Formula, Case, Method, Remark, Log10 of the uptake rate on NH-covered TiN over that on SiO2 (250 °C), Log10 of the uptake rate on NH-covered TiN over that on SiO2 (400 °C)
"TiN(111), with a full layer of NH in the places of the next N versus amorphous SiO2 with 4.1 OH per nm²", "initial uptake of MoOCl4 with no inhibitor, precursor at 10 Pa", transition-state theory on rev-vdW-DF2//r2SCAN+rVV10 (no better than guessing on published processes), "this method missed its lab check on sticking probabilities; first steps on ideal surfaces, not a film's selectivity; one patch of a glass that a learned potential made; the slab has a lower form; this approach missed its lab check on selectivity; uptake on NH-covered TiN may be too high", 2.3, 2.9